Formula	System	Functional	Remark	E_B, positive when bound, relative to interstitial H 5.0 Å deep in amorphous InGaZnO4, E_F = E_VBM of amorphous InGaZnO4 [eV]	Energy to release H to an interstitial site 5.0 Å into amorphous InGaZnO4, Fermi level at mid-gap of amorphous InGaZnO4 [eV]	Energy to release H to an interstitial site 5.0 Å into amorphous InGaZnO4, Fermi level at the CBM of amorphous InGaZnO4 [eV]
W on Ga's site with added H near the interface of amorphous SiO2 on amorphous InGaZnO4 (model 2)	1.8 Å into the amorphous InGaZnO4 from interface 1	hybrid DFT (HSE06)	one site in one model; includes a wider rearrangement of the stack; an unsure charge correction; the passivant doesn't stay bonded at the defect; not checked against measurements	-0.12	-0.12	-0.12